{"compound": "bare β-Si3N4(10-10)", "system": "surface Si atom (bonded to 3 N, and to Br of the adsorbate; 0.4 Å above the adsorbate-free surface's top heavy atom) beside reacted HBr (split into Br (on Si) and H (on N)), coverage 0.76 per nm²", "method": "r2SCAN+rVV10", "remark": "other products may be lower", "shortest bond length Si-N [Å]": 1.69, "longest bond length Si-N [Å]": 1.75, "bond length Si-Br (to the adsorbate) [Å]": 2.21}